| crystal | case | theory | remark | result |
|---|---|---|---|---|
| SiO2 on Si(111) | Si atom (bonded to 4 Si at 2.36 to 2.53 Å; 4.2 Å from the defect's centre; 7.1 Å into the Si from the interface) at interstitial H (charge -1; 8.5 Å into the Si from the interface) in a stack | r2SCAN ΔSCF on HSE06 geometries | atoms' shifts narrowly missed their lab check; one small model of the interface; the frozen core made Si's shifts 12% too large in test molecules | ΔEB(Si 2p) referenced to the mean EB inside the Si without the defect -0.76 eV |
| SiO2 on Si0.5Ge0.5(001) strained to Si | Si atom (bonded to 1 H at 1.47 Å, 2 O at 1.62 to 1.76 Å and 1 Si at 2.31 Å; bonded to the added H; 0.2 Å into the Si0.5Ge0.5 from the interface) at interstitial H (charge +1; 0.4 Å into the amorphous SiO2 from the interface) in a stack | r2SCAN ΔSCF on HSE06 geometries | atoms' shifts narrowly missed their lab check; one small model of the interface; the alloy is an ordered stand-in; includes a wider rearrangement of the stack; the frozen core made Si's shifts 12% too large in test molecules | Si 2p binding energy shift referenced to the average in the interior of defect-free Si0.5Ge0.5 2.76 eV |